PET-OMAD-S (machine-learned potential) gives AlB3AsSb3 [Pmm2] (remark: without LO-TO splitting) a highest optical phonon frequency at Γ of 606 cm^-1.